Simulation summary

## fluorinated monoclinic HfO2(-111), with 18.3 F per nm², C atom (in C2H6In; bonded to 3 H and In; one of 2 alike) of reacted InMe3 (split into C2H6In (on F) and CH3 (on Hf)), coverage 0.76 per nm²
PBEsol ΔSCF on r2SCAN+rVV10 geometries results
remark: its lab check passed, but had no case like this; the surface is metastable, as it has a lower form; other products may be lower
C 1s binding energy (referenced to the vacuum level of the adsorbate-free surface, calibrated to one measured line): 290.50 eV

## clean Si-Co-Si trilayer-terminated CoSi2(111), C atom (bonded to 3 H and N; one of 2 alike) of intact adsorbed HNMe2, adsorbate coverage of 0.91 per nm²
r2SCAN ΔSCF on r2SCAN+rVV10 geometries results
remark: its lab check passed, but had no case like this
C 1s XPS peak position on a Fermi-referenced binding-energy scale calibrated with one measured line: 285.98 eV

## bare a-InGaZnO4, C atom (bonded to 2 H, N and C) of intact adsorbed (3-dimethylaminopropyl)dimethylindium, adsorbate coverage of 0.86 per nm²
HSE06 ΔSCF on r2SCAN+rVV10 geometries results
remark: its lab check passed, but had no case like this; one small patch, and a learned potential made the glass; partly dissociated, with a bond stretched by over 18%; at best metastable, as a reacted form is lower
C 1s binding energy (referenced to the vacuum level of the adsorbate-free surface, calibrated to one measured line): 292.39 eV

## bare AlN(10-10) surface, C atom (in C3H9Si; bonded to 3 H and Si, and to Al of the surface) of reacted SiMe4 (split into C3H9Si (on Al and N) and CH3 (on Al)), adsorbate coverage of 1.08 per nm²
HSE06 ΔSCF on r2SCAN+rVV10 geometries results
remark: its lab check passed, but had no case like this; other products may be lower
C 1s binding energy (referenced to the vacuum level of the adsorbate-free surface, calibrated to one measured line): 289.83 eV